Task: estimate the PBE0-D3(BJ) on r2SCAN+rVV10 geometries result for the reaction Si-N + H2 → Si-H + H-N of one molecule with one Si-N bond in amorphous-phase Si3N4 (bond selected as typical, Si–N distance 1.75 Å, first shell of 4 N for the attacked Si and 3 Si for the leaving N, Si–N–Si angles involving the bond 113°, 123°) (remark: a learned potential made the glass).
Answer: calculated band gap at Γ of the host cell before the molecule is added 5.17 eV and calculated zone-center band gap of the supercell with the intact molecule next to the reaction site 5.18 eV

Task: estimate the transition-state theory with Eckart tunneling on PW6B95-D3(BJ)//ωB97X-D3(BJ) result for the gas-phase ligand exchange AlF3 + SiH2Cl2 → AlClF2 + SiH2ClF (remark: not checked against measurements; overstated, as the saddle lies below the reactants).
Answer: log10 k at 100 °C (high-pressure limit, k in cm³ molecule⁻¹ s⁻¹) -11.7, log10 k at 200 °C (high-pressure limit, k in cm³ molecule⁻¹ s⁻¹) -12.3, log10 k at 300 °C (high-pressure limit, k in cm³ molecule⁻¹ s⁻¹) -12.6 and log10 k at 400 °C (high-pressure limit, k in cm³ molecule⁻¹ s⁻¹) -12.7

Task: estimate the r2SCAN result for an O atom (bonded to 3 In and 1 Ga at 1.87 to 2.41 Å) in amorphous In-Ga-Zn oxide (In:Ga:Zn = 4:1:1) (defect-free, quenched sample 3) (remark: such values missed their lab check; a learned potential made the glass).
Answer: NQCC C_Q for ¹⁷O 3.50 MHz and asymmetry parameter η of the electric field gradient tensor 0.45

Q: What does transition-state theory on optB88-vdW//r2SCAN+rVV10 give for the reaction Hf(NMe2)4 → HfC8H24N4(H)* (in which the surface's O-H bond parts, with what it took from the surface in brackets; Hf(NMe2)4 = tetrakis(dimethylamido)hafnium) at a full inhibitor layer of butylamine (bound by BuNH2 + OH* → C4H10N* + H2O; 4.2 per nm²) on amorphous HfO2 surface with an OH density of 6.7 nm⁻² (surface cell area 1.19 nm², p = 10 Pa) (remark: not checked against measurements; a product has no bond to the surface, and might desorb; an unconfirmed saddle; one patch of a glass that a learned potential made; the product can fall back, so it assumes a further step that takes 1 s; with estimated vibrations)?
A: The log10 of the site-normalized net reaction rate in s⁻¹ at 150 °C, with competing channels neglected is -21.9, the log10 of the site-normalized net reaction rate in s⁻¹ at 250 °C, with competing channels neglected is -21.7 and the log10 of the site-normalized net reaction rate in s⁻¹ at 350 °C, with competing channels neglected is -21.6.

Q: What does r2SCAN give for Ni migration by the vacancy mechanism in TaSi2 [P6222] (on Ta's site, paired with a vacancy of Ta) (remark: not checked against measurements; an upper bound; activation energies built on it missed their lab check)?
A: The migration energy along [001] is 5.23 eV, the Em (3D), upper bound is 5.52 eV and the maximum saddle-point energy of the dopant-moving jumps, with the lowest dopant–vacancy pair as zero is 3.11 eV.

Q: What does r2SCAN give for Mn migration by the interstitial mechanism in 3C-SiC [F-43m] (path: the lowest for long-range travel, charge +2) (remark: not checked against measurements)?
A: The lowest principal value of the elastic dipole difference, saddle point minus orientation-averaged ground state (positive = expansive) is -6.7 eV, the second-largest eigenvalue of the migration dipole tensor P_sad − ⟨Pgs⟩, ground state averaged over its orientations, positive sign for dilation is 9.8 eV and the largest principal value of the saddle-point elastic dipole tensor relative to the orientationally averaged ground-state dipole tensor (positive for lattice expansion) is 9.8 eV.

Task: estimate the a collision-limit estimate on ωB97M(2)//PBE0-D3(BJ) result for the gas-phase reaction Ru(C4H6)(CO)3 → Ru(CO)3 + butadiene (C4H6: butadiene) (remark: not checked against measurements).
Answer: maximum possible log10 k∞ at 200 °C, k∞ in s⁻¹ -12.9, maximum possible log10 k∞ at 300 °C, k∞ in s⁻¹ -7.1 and maximum possible log10 k∞ at 400 °C, k∞ in s⁻¹ -3.0

Task: estimate the r2SCAN+rVV10 result for SF4 adsorbed on the clean Si-Co-Si-terminated CoSi2(111) surface (molecular adsorption, coverage 0.91 nm⁻²) (remark: at best metastable, as a reacted form is lower in r2SCAN+rVV10).
Answer: shortest non-bonded adsorbate S to surface Si distance 3.58 Å and largest Δr(S–F) upon adsorption 0.014 Å

Task: estimate the optB88-vdW//rev-vdW-DF2 result for the reaction Si3H8* → SiH3SiH2* + SiH3* on Si-terminated tetragonal MoSi2(112) precovered with 16.9 Si per nm² (1.24 nm² cell) (remark: the same calculation in rev-vdW-DF2 missed its lab check on clean surfaces' barriers; the surface itself rearranges; the layer rearranges into a lower form than its reference; the layer has a lower arrangement that the search missed; counts from the reactant's rearranged layer).
Answer: forward barrier Ea,fwd, referenced to the adsorbed reactant 0.85 eV and Ea of the reverse step, with the products adsorbed apart as the reference 2.22 eV

Task: estimate the B3LYP-D4/C-PCM result for the aqueous cleavage of the Si-Si bond of Si(SiH3)2(OH)-SiH3 (a cluster model of silicon) by water (2 further explicit waters, in pure water, direct path with no adduct) (remark: this method missed its lab check).
Answer: ΔG(lower → upper point) at T = 25 °C using the barrier-determining pair from ωB97M-V 127.2 kJ/mol

Task: estimate the ωB97M-V//ωB97X-D3(BJ) result for gaseous LaOF (name: fluorooxolanthanum) (remark: the ion may have a lower form).
Answer: energy of the optimised anion relative to the vertically formed anion 0.05 eV

Task: estimate the HISS result for an N vacancy in the near-interface region of Si3N4 on polar-face Al0.25Ga0.75N (3.9 Å into the Al0.25Ga0.75N from interface 1, the metal face, (0001), of Al0.25Ga0.75N against Si3N4, total charge +2, reaction: H in the N vacancy → the vacancy + H on a nearby anion) (remark: one path at one site in one model; not checked against measurements).
Answer: Ea (forward) 2.55 eV

Task: estimate the r2SCAN ΔSCF on r2SCAN+rVV10 geometries result for a C atom (in CH3; bonded to 3 H, and to Si of the surface) of reacted HfCp2Me2 (split into C11H13Hf (on O) and CH3 (on Si)) on dried amorphous SiO2 substrate with exposed, strained silicon sites and 1.4 × 10¹⁴ free OH groups per cm² (adsorbed at a surface density of 0.69 × 10¹⁴ per cm²) (remark: its lab check passed, but had no case like this; one small patch, and a learned potential made the glass; the surface is metastable, as it has a lower form; other products may be lower).
Answer: carbon 1s ionisation energy referred to the adsorbate-free surface's vacuum level after calibration against a single measured line 289.99 eV

Q: What does r2SCAN give for phosphorus on a zirconium site at an I2-type (0001) stacking fault in hexagonal Zr [P63/mmc] (remark: this method missed its lab check)?
A: The change in fault energy per 1% of sites, estimated for a dilute random solid solution is -27.1 mJ/m².

Task: estimate the PBEsol result for a supported Ru_5 cluster on a single layer of WSe2 (unreacted adsorbed state) (remark: the same calculation in r2SCAN+rVV10 missed its lab check).
Answer: energy of the heaped or upright form less the flat-lying form -1.89 eV

Q: What does r2SCAN give for the F(O)–H(i) complex in theta-Al2O3 [C2/m] (charge 0, at a 3-fold site of O, C1 symmetry, local vibrational mode: the highest of 3, mainly a stretch of Al-H) (remark: rough, as the stretch pulls hard on its neighbours)?
A: The harmonic vibrational frequency is 2005 cm-1 and the ω_harm (defect H → D) is 1437 cm-1.

Task: estimate the r2SCAN result for polar orthorhombic (Pca21) ZrO2 with Al on 6.25% of the cation sites and compensating vacancies on 1.56% of the O sites ((001) film at 0% biaxial strain, one quasi-random Zr30Al2O63 cell, uniform polarization reversal with the polar and spacer layers swapping roles) (remark: not checked against measurements).
Answer: switching barrier Eb 21.3 meV per formula unit, energy difference between the reversed and initial states at fixed dopant positions 18.2 meV per formula unit and c-axis spontaneous polarization, half the polarization change on switching 37.1 μC/cm²

Task: estimate the rev-vdW-DF2 result for Rh(211) with adsorbed BOC(CF3)(CHC(CF3)(O)).
Answer: q_Bader(ads) -0.65 e, ΔΦ_ads at an area of 1.78 nm² per adsorbate 0.36 eV and largest harmonic frequency of the adsorbed species 3025 cm-1

Task: estimate the r2SCAN result for an O atom (bonded to 2 Ga and 1 Zn; 3.98 Å from the defect) at interstitial H (charge -1; as H on metal; nearest metals Zn at 1.7 Å, Zn at 1.7 Å, Ga at 2.5 Å, Zn at 3.0 Å and Ga at 3.2 Å) in a-InGaZnO (In:Ga:Zn = 1:1:2) (remark: not checked against measurements; a learned potential made the glass; usually not the lowest form at this charge; without the cell's charged background, about 0.2 eV higher per unit of positive charge; with the core hole its sign may differ).
Answer: ΔEB(O 1s, initial state) with respect to the pristine-film O average -0.38 eV and initial-state ΔBE(O 1s) vs. the same atom without the defect -0.02 eV

Q: What does r2SCAN+rVV10 give for SiMe3Cl adsorbed on diamond(100)-(2×1), with one H on each dimer atom (molecular adsorption, coverage 0.99 nm⁻²)?
A: The shortest non-bonded adsorbate Cl to surface H distance is 2.89 Å.

Q: What does r2SCAN+rVV10//rev-vdW-DF2 give for CH3CH2I on CH3/Ru(0001) at a precoverage of 5.9 CH3/nm² (slab area 1.02 × 10⁻¹⁴ cm² per cell) (remark: the same calculation in rev-vdW-DF2 missed its lab check on clean surfaces)?
A: The surface binding energy of the adsorbate, Eb (negative if bound) is -0.88 eV and the adsorption energy difference from the bare surface (positive if weaker) is 0.76 eV.

Q: What does r2SCAN give for one H substituting for O in amorphous In-Ga-Zn oxide (In:Ga:Zn = 1:4:1) (remark: a learned potential made the glass; not checked against measurements)?
A: The standard deviation across sites of the minimum activation energy for a single hop of H from a metal to a hydroxyl, in the +1 charge state is 0.15 eV and the standard deviation among sites of the lowest barrier to a single H jump between cations, q = +1 is 0.73 eV.

Q: What does HSE06 on r2SCAN geometries give for a Zn atom (bonded to 5 O; 2.51 Å from the defect) at interstitial H (charge -1; as a hydroxyl; nearest metals Zn at 2.5 Å, In at 2.6 Å, In at 2.6 Å, Zn at 2.9 Å and Ga at 3.0 Å) in a-InGaZnO (In:Ga:Zn = 2:2:1) (remark: such values missed their lab check; a learned potential made the glass; metals trap two of the electrons, and in HSE06 such forms are almost never as stable as charge +1; includes a lasting rearrangement of the glass)?
A: The zinc-67 quadrupolar coupling C_Q is 12.4 MHz.

Task: estimate the transition-state theory on r2SCAN+rVV10 (no better than guessing on published processes) result for the initial uptake of Hf(NO3)4 with no inhibitor on bare W(110) versus amorphous SiO2 with 4.1 OH per nm² (precursor at 10 Pa) (remark: this method missed its lab check on sticking probabilities; first steps on ideal surfaces, not a film's selectivity; one patch of a glass that a learned potential made; the limits are for a further step that takes 1 s or no time; the slab has a lower form; this approach missed its lab check on selectivity; uptake on W(110) may be too high).
Answer: lower bound on the base-10 logarithm of the uptake rate on W(110) relative to SiO2 at 150 °C 0.0 and upper limit of log10 of the uptake rate on W(110) over that on SiO2 at 150 °C 1.8

Task: estimate the HSE06 result for an H interstitial near the interface of pseudomorphic Al0.25Ga0.75N with GaN(0001) (defect 5.3 Å deep in GaN from interface 1, gallium face (0001) in contact with Al0.25Ga0.75N, attached to 1 N when its charge is +1 and 3 Ga when it is -1) (remark: one site in one model).
Answer: net spin polarization N↑ − N↓ in charge state 0 1 μB, net atomic charge on the H atom from IAO population analysis, charge state 0 0.05 e and largest local magnetic moment by Hirshfeld analysis, on H, charge state 0 0.36 μB

Q: What does optB88-vdW//rev-vdW-DF2 give for the SiCl3OCH(CH2N(CH3)2)(CH3) fragment on Ni–Si-terminated NiSi (111) (remark: the same calculation in rev-vdW-DF2 missed its lab check on binding energies)?
A: The harmonic-oscillator adsorption free energy at 10 Pa, 200 °C is -0.07 eV, the harmonic-oscillator adsorption free energy at 10 Pa, 300 °C is 0.23 eV and the harmonic-oscillator adsorption free energy at 10 Pa, 400 °C is 0.53 eV.

Task: estimate the PBEsol ΔSCF on HSE06 geometries result for a C atom (bonded to 4 Si at 1.78 to 1.87 Å; 2.7 Å from the defect's centre; 1.6 Å into the 4H-SiC from the interface at the Si face (0001) of 4H-SiC) at interstitial H (charge -1; 0.6 Å into the amorphous SiO2 from the interface at the Si face (0001) of 4H-SiC) in a stack of SiO2 on the polar planes of SiC (4H polytype) (remark: atoms' shifts narrowly missed their lab check; one small model of the interface).
Answer: C 1s core-level shift relative to the mean binding energy inside defect-free 4H-SiC -1.19 eV, C 1s core-level shift in the initial-state approximation, relative to the average for atoms inside the 4H-SiC in the absence of the defect -1.34 eV and C 1s final-state shift with respect to the mean line in the interior of pristine 4H-SiC 0.15 eV

Q: What does CCSD(T) with measured sublimation enthalpies give for the reaction Mo(C6H6)(CO)3(g) + 3/4 CH3CH(CH3)OH(g) → Mo(s) + 5/4 C6H6(g) + 3/4 CH3C(CH3)O(g) + 3/2 CO2(g)?
A: The reaction enthalpy at 298 K is -1.14 eV.

Task: estimate the rev-vdW-DF2 result for atomic Cu adsorbed on Cu(111).
Answer: q_Bader(ads) 0.02 e, ΔΦ_ads at an area of 0.9 nm² per adsorbate -0.33 eV and largest harmonic frequency of the adsorbed species 178 cm-1

Task: estimate the r2SCAN result for a Zn atom (bonded to 4 O; 3.70 Å from the defect) at an O vacancy holding one H (charge +1; as H on metal; the missing O was bonded to 2 Ga and 1 Zn; nearest metals Zn at 1.9 Å, Ga at 2.1 Å, Ga at 2.2 Å, Ga at 3.2 Å and Zn at 3.2 Å) in amorphous Ga-Zn oxide (Ga:Zn = 1:1) (remark: not checked against measurements; a learned potential made the glass; without the cell's charged background, about 0.2 eV higher per unit of positive charge; with the core hole its sign may differ).
Answer: ΔEB(Zn 1s, initial state) with respect to the pristine-film Zn average -0.02 eV and initial-state ΔBE(Zn 1s) vs. the same atom without the defect -0.14 eV

Q: What does rev-vdW-DF2 give for monoclinic Ir4Si5 [P21/m]?
A: The V/N is 14.7 Å3/atom.

Task: estimate the DD-RSH-CAM result for Mg on Al's site in In3AlAs4 [P-43m] (an ordered alloy) (remark: this method missed its lab check).
Answer: highest stable charge state 0.00 e and lowest stable defect charge state -1 e